First-principles data

* AlB7N8 (space group Amm2): PBE+D3(BJ) (remark: doubtful) hole effective mass m_h* harmonically averaged over directions 1.130 m_0
* alpha-titanium, +0.5% biaxial strain in the (0001) plane: PET-MAD-S 1.6 (machine-learned potential) lowest optical phonon frequency at Γ (imaginary shown as negative) 116.5 cm-1
* bismuth oxyselenide (Bi2O2Se) (space group I4/mmm): PET-OMAD-S (machine-learned potential) lowest optical phonon frequency at Γ (imaginary shown as negative) 40.70 cm-1
* InGaAl2Sb4 (space group Pmm2), at 2 GPa: PBE volume 31 Å3/atom
* Cu6TeSe5 (space group P3m1): PW91 theoretical electronic band gap 0.0 eV
* cubic perovskite lead hafnate: GLLB-SC m_e* 0.34 m_0
* A-site-ordered spinel CuInCr4S8: MACE-MPA-0 (machine-learned potential) G_H 36.70 GPa, Hill-averaged Young's modulus 95.77 GPa, single-crystal elastic constant C11 123.5 GPa, single-crystal elastic constant C12 60.78 GPa, single-crystal elastic constant C44 40.77 GPa, Hill-averaged Poisson ratio 0.305
* Al2B4N5P (space group P3m1): rev-vdW-DF2 lattice constant a 2.666 Å, c 18.39 Å, volumetric mass density 2.909 g cm⁻³, average nearest-neighbor distance 1.714 Å